Computed values

the reaction CH3CH(CH3)OH* → CH3CH(CH2)OH* + H* on Mo(110) precovered with 1.1 PhMe per nm², 1.75 nm² cell by r2SCAN+rVV10//rev-vdW-DF2 (remark: the same calculation in rev-vdW-DF2 missed its lab check on clean surfaces' barriers) → activation energy from the adsorbed reactant 0.78 eV